Computed values

KZnP (No. 194) / r2SCAN / energy of formation -0.59 eV/atom
HfTaAs (Pnma) / r2SCAN, from the optical spectrum / plasma energy of the free electrons 3.33 eV
Mg₃Rh₄B₂ (No. 65) / r2SCAN / volume 12.7 Å³/atom
ilmenite iron(II) titanate / r2SCAN / density 4.91 g/cm³ / energy above competing phases 28 meV/atom / cohesive energy 6.12 eV/atom; vs measured: density 4.7 g/cm³ (ilmenite, specific gravity)